Relaxed structures from a DFT study of the reaction GaCl3(g) → GaCl2* + Cl* (dissociative adsorption; GaCl2 goes to the N atom and Cl to the Al atom) at two top atoms that face each other across a trough (bare Al and bare N) on clean AlN(10-10)

They can include metastable forms and reference structures, such as a clean host or a free molecule. Learned potentials proposed many of the starting structures, and made any amorphous part.

A slab (Al48Cl3GaH16N48), relaxed in r2SCAN+rVV10 with the first 48 atoms held:
116
Lattice="12.4152 0 0 0 9.9456 0 0 0 25" pbc="T T F"
H 0 4.48 6
H 3.104 4.48 6
H 6.208 4.48 6
H 9.311 4.48 6
H 0 9.453 6
H 3.104 9.453 6
H 6.208 9.453 6
H 9.311 9.453 6
H 0 2.213 6.542
H 3.104 2.213 6.542
H 6.208 2.213 6.542
H 9.311 2.213 6.542
H 0 7.186 6.542
H 3.104 7.186 6.542
H 6.208 7.186 6.542
H 9.311 7.186 6.542
Al 0 0 7.501
Al 3.104 0 7.501
Al 6.208 0 7.501
Al 9.311 0 7.501
N 0 1.898 7.501
N 3.104 1.898 7.501
N 6.208 1.898 7.501
N 9.311 1.898 7.501
Al 0 4.973 7.501
Al 3.104 4.973 7.501
Al 6.208 4.973 7.501
Al 9.311 4.973 7.501
N 0 6.871 7.501
N 3.104 6.871 7.501
N 6.208 6.871 7.501
N 9.311 6.871 7.501
Al 1.552 2.486 8.397
Al 4.656 2.486 8.397
Al 7.76 2.486 8.397
Al 10.863 2.486 8.397
N 1.552 4.385 8.397
N 4.656 4.385 8.397
N 7.76 4.385 8.397
N 10.863 4.385 8.397
Al 1.552 7.459 8.397
Al 4.656 7.459 8.397
Al 7.76 7.459 8.397
Al 10.863 7.459 8.397
N 1.552 9.357 8.397
N 4.656 9.357 8.397
N 7.76 9.357 8.397
N 10.863 9.357 8.397
N 1.558 1.879 10.182
N 4.65 1.88 10.182
N 7.752 1.877 10.188
N 10.875 1.876 10.191
Al 1.546 4.932 10.192
Al 4.663 4.934 10.192
Al 7.757 4.939 10.201
Al 10.863 4.935 10.2
N 1.542 6.841 10.167
N 4.668 6.841 10.164
N 7.75 6.858 10.192
N 10.863 6.856 10.186
Al 1.529 9.928 10.157
Al 4.679 9.927 10.159
Al 7.756 9.913 10.211
Al 10.869 9.914 10.215
Al 3.111 7.407 11.013
N 3.1 9.301 10.957
Al 0.02 2.483 11.085
Al 3.105 2.512 11.078
Al 6.191 2.491 11.08
Al 9.312 2.479 11.059
N 3.104 4.378 11.064
N 6.209 4.378 11.092
N 9.311 4.368 11.088
N 12.413 4.37 11.088
Al 6.188 7.449 11.077
Al 0.006 7.451 11.053
Al 9.307 7.458 11.056
N 0.029 9.341 11.131
N 6.185 9.34 11.115
N 9.314 9.343 11.109
Al 3.102 9.944 12.643
N 3.114 6.805 12.814
N 0.028 1.855 12.916
N 3.101 1.858 12.883
N 6.19 1.862 12.897
N 9.314 1.853 12.905
Al 3.107 4.893 12.934
N 0.014 6.841 12.895
N 9.304 6.833 12.892
N 6.165 6.853 12.933
Al 0.017 4.913 12.958
Al 6.184 4.924 12.969
Al 9.309 4.924 12.959
Al 0.023 9.919 13.004
Al 6.195 9.926 12.971
Al 9.313 9.899 12.99
Al 7.747 2.597 13.538
Al 10.878 2.594 13.542
Al 1.599 7.47 13.539
Al 7.745 7.561 13.544
Al 10.864 7.556 13.536
Al 4.655 2.562 13.74
N 4.645 4.347 13.72
N 10.867 4.349 13.718
N 1.56 4.357 13.717
N 7.753 4.351 13.72
Al 4.587 7.482 13.666
N 1.702 9.282 13.745
N 4.53 9.326 13.676
N 7.737 9.314 13.744
Al 1.565 2.569 13.752
N 10.888 9.307 13.753
Ga 3.181 9.774 15.093
Cl 1.576 1.534 15.855
Cl 4.737 1.553 15.851
Cl 3.514 7.664 16.005

A slab (Al48Cl3GaH16N48), relaxed in r2SCAN+rVV10 with the first 48 atoms held:
116
Lattice="12.4152 0 0 0 9.9456 0 0 0 25" pbc="T T F"
H 0 4.48 6
H 3.104 4.48 6
H 6.208 4.48 6
H 9.311 4.48 6
H 0 9.453 6
H 3.104 9.453 6
H 6.208 9.453 6
H 9.311 9.453 6
H 0 2.213 6.542
H 3.104 2.213 6.542
H 6.208 2.213 6.542
H 9.311 2.213 6.542
H 0 7.186 6.542
H 3.104 7.186 6.542
H 6.208 7.186 6.542
H 9.311 7.186 6.542
Al 0 0 7.501
Al 3.104 0 7.501
Al 6.208 0 7.501
Al 9.311 0 7.501
N 0 1.898 7.501
N 3.104 1.898 7.501
N 6.208 1.898 7.501
N 9.311 1.898 7.501
Al 0 4.973 7.501
Al 3.104 4.973 7.501
Al 6.208 4.973 7.501
Al 9.311 4.973 7.501
N 0 6.871 7.501
N 3.104 6.871 7.501
N 6.208 6.871 7.501
N 9.311 6.871 7.501
Al 1.552 2.486 8.397
Al 4.656 2.486 8.397
Al 7.76 2.486 8.397
Al 10.863 2.486 8.397
N 1.552 4.385 8.397
N 4.656 4.385 8.397
N 7.76 4.385 8.397
N 10.863 4.385 8.397
Al 1.552 7.459 8.397
Al 4.656 7.459 8.397
Al 7.76 7.459 8.397
Al 10.863 7.459 8.397
N 1.552 9.357 8.397
N 4.656 9.357 8.397
N 7.76 9.357 8.397
N 10.863 9.357 8.397
N 1.562 1.872 10.192
N 4.653 1.873 10.172
N 7.761 1.877 10.175
N 10.86 1.872 10.191
Al 1.553 4.939 10.196
Al 4.645 4.936 10.189
Al 7.766 4.94 10.185
Al 10.866 4.938 10.197
N 4.643 6.844 10.162
N 7.769 6.849 10.167
N 1.557 6.858 10.187
N 10.861 6.857 10.187
Al 1.561 9.909 10.218
Al 4.638 9.921 10.172
Al 7.771 9.923 10.171
Al 10.858 9.908 10.219
Al 6.196 2.507 11.034
N 6.212 4.375 11.045
Al 6.195 7.423 11.016
N 6.208 9.315 11.008
Al 0.007 2.478 11.062
Al 3.122 2.48 11.09
Al 9.306 2.48 11.06
N 3.097 4.366 11.075
N 9.313 4.367 11.087
N 12.414 4.367 11.086
Al 3.119 7.449 11.078
Al 0.005 7.455 11.059
Al 9.305 7.456 11.052
N 3.133 9.341 11.134
N 9.278 9.345 11.143
N 12.414 9.34 11.111
Al 6.197 9.93 12.736
N 6.213 1.855 12.823
N 6.2 6.824 12.797
N 0.001 1.849 12.907
N 3.141 1.845 12.925
N 9.286 1.845 12.923
Al 3.113 4.92 12.943
Al 6.192 4.926 12.904
N -0.001 6.83 12.895
N 3.119 6.841 12.897
N 9.299 6.851 12.895
Al 0.004 4.921 12.958
Al 9.309 4.932 12.951
Al 0.002 9.895 12.993
Al 3.127 9.904 13.01
Al 9.278 9.901 13.027
Al 1.575 2.585 13.547
Al 7.727 2.627 13.523
Al 10.859 2.593 13.547
Al 7.711 7.489 13.53
Al 1.565 7.551 13.548
Al 10.864 7.562 13.547
Al 4.692 2.581 13.724
N 1.556 4.339 13.71
N 10.857 4.347 13.715
N 4.664 4.357 13.656
N 7.747 4.375 13.695
Al 4.688 7.398 13.714
N 1.569 9.305 13.754
N 4.776 9.282 13.767
N 7.606 9.292 13.828
N 10.84 9.313 13.758
Ga 6.043 9.492 15.277
Cl 5.104 1.79 15.797
Cl 5.196 7.081 15.837
Cl 7.121 9.497 17.139
